Simulation summary

crystal & symmetry & theory & volume [Å³ per atom] \\
\hline
TaNb3Ru2Si4 & Cm & DFT (PBEsol) & 14.8 \\